Simulation summary

ZnH2Cl2 [P4_2/mmc] / r2SCAN+rVV10 (remark: At 298 K the displacement of H is too large for harmonic theory to hold) / maximum phonon wavenumber 4394 cm-1 / average phonon wavenumber 470 cm-1 / Debye temperature from the mean phonon frequency 901 K / largest frequency gap in the phonon band structure 4073 cm-1 / ZPVE 87.4 meV atom⁻¹ / mass-specific isochoric heat capacity at 298 K 0.776 J/(g K)
rhombohedral Al4C3 [R-3m] / r²SCAN / maximum phonon wavenumber 884 cm-1 / average phonon wavenumber 476 cm-1 / Debye temperature from the mean phonon frequency 913 K / largest frequency gap in the phonon band structure 65 cm-1 / ZPVE 88.5 meV atom⁻¹ / mass-specific isochoric heat capacity at 298 K 0.793 J/(g K)
Ba2MgS3 [Pnma] / r2SCAN+rVV10 / maximum phonon wavenumber 379 cm-1 / frequency of the uppermost LO branch as q → 0 379 cm-1 / average phonon wavenumber 176 cm-1 / Debye temperature from the mean phonon frequency 337 K / largest frequency gap in the phonon band structure 17 cm-1 / ZPVE 32.7 meV atom⁻¹
Sc5SiS4 [I4/m] / r²SCAN / maximum phonon wavenumber 390 cm-1 / average phonon wavenumber 231 cm-1 / Debye temperature from the mean phonon frequency 443 K / largest frequency gap in the phonon band structure 41 cm-1 / ZPVE 42.9 meV atom⁻¹ / mass-specific isochoric heat capacity at 298 K 0.585 J/(g K)
SrSi(BO3)2 [R-3] / r²SCAN / maximum phonon wavenumber 1429 cm-1 / frequency of the uppermost LO branch as q → 0 1429 cm-1 / average phonon wavenumber 578 cm-1 / Debye temperature from the mean phonon frequency 1109 K / largest frequency gap in the phonon band structure 210 cm-1 / ZPVE 107.6 meV atom⁻¹
Fe2F5·2H2O [C2/c] / r2SCAN+U / maximum phonon wavenumber 3702 cm-1 / frequency of the uppermost LO branch as q → 0 3702 cm-1 / average phonon wavenumber 720 cm-1 / Debye temperature from the mean phonon frequency 1381 K / largest frequency gap in the phonon band structure 1894 cm-1 / ZPVE 133.9 meV atom⁻¹
InB5O8(OH)2 [C2] / r²SCAN / maximum phonon wavenumber 2349 cm-1 / frequency of the uppermost LO branch as q → 0 2246 cm-1 / average phonon wavenumber 740 cm-1 / Debye temperature from the mean phonon frequency 1420 K / largest frequency gap in the phonon band structure 491 cm-1 / ZPVE 137.7 meV atom⁻¹
BaTa2O6 [C2/m] / r²SCAN / maximum phonon wavenumber 877 cm-1 / frequency of the uppermost LO branch as q → 0 877 cm-1 / average phonon wavenumber 350 cm-1 / Debye temperature from the mean phonon frequency 670 K / largest frequency gap in the phonon band structure 0 cm-1 / ZPVE 65.0 meV atom⁻¹